DFT results

compound & space group & case & method & remark & CBM effective mass [m0] \\
\hline
MgZnTe2 & P-4m2 & +1.6% biaxial strain in the (110) plane & GGA-PBE & - & 0.12 \\
HfSnS2Se2 & C2 & - & GLLB-SC & - & 0.59 \\
low clinoenstatite magnesium metasilicate & - & - & GGA-PBE & - & 0.42 \\
ZnBi2TiO6 & R3 & - & GGA-PBEsol & doubtful & 1.30 \\
ordered In0.25Al0.75As & P-43m & uniaxial [001] strain of +2.25% & RPBE & - & 0.08 \\
K2As4S7 & C2/c & at the lattice parameters of K2Sb4S7 & MS2 & - & 0.90 \\
Ba3Ti2SnO9 & P4/mmm & 8 GPa & r2SCAN meta-GGA & - & 0.68 \\
GaAl2N3 & Immm & uniaxial [100] strain of +1.6% & PBEsol+D3(BJ) & doubtful & 0.37 \\
ScSbS3 & - & two-dimensional (2D) nanosheet & GGA-PBE & - & 0.31 \\
sodium lanthanum titanate & I-42m & - & r2SCAN meta-GGA & doubtful & 0.83 \\
CaZn3O4 & I-42m & - & TPSS & - & 0.26 \\
ordered In0.5Ga0.5AlO3 & R3 & -3% equibiaxial strain in (10-10), other strain components zero & PBE+D3(BJ) & - & 0.31 \\